Calculated properties

formula	space group	system	functional	remark	result	experiment
Cu3SbTe4	I-42m	(112) surface, slab: large	the study of adsorption in BEEF-vdW (on RPBE's structures)	-	standard deviation of the hydrogen adsorption energy over the BEEF-vdW ensemble 0.07 eV; BEEF-vdW ensemble standard deviation of the CO adsorption energy 0.12 eV; standard deviation of E_ads(H) − E_ads(CO) over the BEEF-vdW ensemble 0.14 eV	-
(110) Al5AsP4 surface	Cmc21, no. 36	-	r2SCAN+rVV10	-	E_surf 1.04 J/m2	-
half-Heusler MgPdSb	F-43m, no. 216	-	r2SCAN meta-GGA	-	formation energy -0.67 eV per atom	-
Ba8CsK3O10	P-3m1, no. 164	-	r2SCAN+rVV10	-	rigidity modulus 19 GPa; Young's modulus (Y) 47 GPa	-
Ba5O4Te	Cmmm, no. 65	-	r2SCAN meta-GGA	-	crystal density 5.38 g/cm^3; cohesive energy 5.00 eV per atom	-
Ba5F36GeK6Li5RbZn6	Cm, no. 8	-	r2SCAN meta-GGA	-	formation energy -3.19 eV per atom	-
SrCeGd11Cu3O24	P-1	-	HSE06 hybrid DFT	-	V/N 13.9 Å³/atom	-
(001) Al12K3N10O4 surface	P-42m, no. 111	-	r2SCAN meta-GGA	-	workfunction 2.31 eV	-
thiospinel CoNi2S4	Fd-3m, no. 227	-	r2SCAN meta-GGA	-	K0 88 GPa	-
SrB5C2N3	Cmcm	-	r2SCAN meta-GGA	-	rigidity modulus 67 GPa; Young's modulus (Y) 168 GPa	-
Bi6C20In8Pb5SnTeTi8Zr28	Cm, no. 8	-	r2SCAN meta-GGA	-	V/N 18.8 Å³/atom	-
Pr2Se2Te	Pnma, no. 62	-	r2SCAN meta-GGA	-	rigidity modulus 33 GPa; Young's modulus (Y) 83 GPa	-
NaLi5Ga7AlSb2Te12	P1	-	r2SCAN meta-GGA	-	calculated energy band gap 1.67 eV	-
O6Pb2Ti	Pbcn, no. 60	-	G₀W₀@r2SCAN	-	calculated Eg^G₀W₀ 1.98 eV	-
NiAs-type AlAs	P63/mmc	-	r2SCAN+rVV10	-	magnetization M 0.00 Bohr magnetons per atom	-
Ti2Au2N	P-3m1	-	r2SCAN meta-GGA	-	crystal density 11.70 g/cm^3; E_hull (compound itself excluded from the hull) 76 meV/atom; cohesive energy 5.19 eV per atom; density of states at the Fermi level 0.89 per eV per atom	-
(105) AcRh2Si2 surface	I4/mmm, no. 139	-	r2SCAN meta-GGA	-	workfunction 3.17 eV	-
B2Fe2Y	I4/mmm, no. 139	-	r2SCAN meta-GGA	the magnetic order is undecided	magnetization M 0.60 Bohr magnetons per atom	-
IrTe3	Im-3	(110) surface, another cut	r2SCAN+rVV10	-	E_surf 0.20 J/m2	-
Be3HN2O3Re	Pm, no. 6	gap: HSE06, wavelength: 589, thickness: 500	r2SCAN+rVV10 with independent particles and HSE06's gap	-	spread of the absorption onset energy E_onset between polarisations 1.66 eV; α(589 nm) 0.00 per μm; photovoltaic efficiency limit for an absorber thickness of 500 nm 2.1 %; high-frequency dielectric constant ε∞ in the independent-particle approximation 5.85	-
Al4Ce	I4/mmm, no. 139	-	DFT (PBEsol)	-	crystal density 4.15 g/cm^3; E_hull (compound itself excluded from the hull) 55 meV/atom; density of states at the Fermi level 1.35 per eV per atom	density = 4.253 g/cm³ (tetragonal, X-ray density)
As2OSr4	I4/mmm, no. 139	-	r2SCAN meta-GGA	-	formation energy -1.85 eV per atom	-
O5PbSi2	Pnna, no. 52	-	HSE06 hybrid DFT	-	magnetization M 0.00 Bohr magnetons per atom	-
CrSbSe3	Pnma, no. 62	-	r2SCAN+rVV10	-	V/N 23.5 Å³/atom	-